First-principles data

1. Y6Ir2In (Immm): r²SCAN reflectivity for light of wavelength 450 nm 48 %, reflectivity for light of wavelength 550 nm 55 %, reflectivity for light of wavelength 633 nm 53 %, reflectivity for light of wavelength 650 nm 53 %
2. V3Ag (Cmmm): r²SCAN reflectivity for light of wavelength 450 nm 53 %, reflectivity for light of wavelength 550 nm 56 %, reflectivity for light of wavelength 633 nm 59 %, reflectivity for light of wavelength 650 nm 60 %